Simulation summary

r²SCAN predicts that a near-interface Si dangling bond with one Ge and two Si back-bonds at SiO2-covered Si0.5Ge0.5(001) strained to Si (0.8 Å into the Si0.5Ge0.5 from interface 2, total charge 0, reaction: Si• + HCl → Si-Cl + H) (remark: one path at one site in one model; a route with other bond changes is lower; the released atom ends up bonded, not free; more than one step, with one saddle converged; not checked against measurements) has an energy barrier from the initial state to the transition state of 0.43 eV and a reverse barrier of 1.42 eV. HSE gives oxygen vacancy near the SiO2/Si(110) interface (2.6 Å into the amorphous SiO2 from interface 1, total charge 0, reaction: Si-Si + H2 → Si-H + H-Si) (remark: one path at one site in one model; may include a change elsewhere in the stack; not checked against measurements) an energy barrier from the initial state to the transition state of 2.16 eV, a reverse barrier of 2.97 eV and an energy of reaction (final minus initial state) of -0.80 eV. r²SCAN gives a Ge3≡Ge• dangling bond near the GeO2/Ge(001) interface (1.5 Å into the Ge from interface 2, total charge 0, reaction: Ge-H + H2O → Ge-OH + H2) (remark: one path at one site in one model; not checked against measurements) an energy barrier from the initial state to the transition state of 1.86 eV. RPBE gives a Si dangling bond (backed by three C) near the interface of nitrided SiO2 on the polar faces of 4H-SiC (0.7 Å into the 4H-SiC from interface 1, the Si face, (0001), of 4H-SiC against nitrided SiO2, total charge 0, reaction: Si• + H2S → Si-SH + H) (remark: one path at one site in one model; the bonds that change differ from those named; a doubtful saddle; no saddle lies above both ends; not checked against measurements) an energy barrier from the initial state to the transition state of 0.38 eV.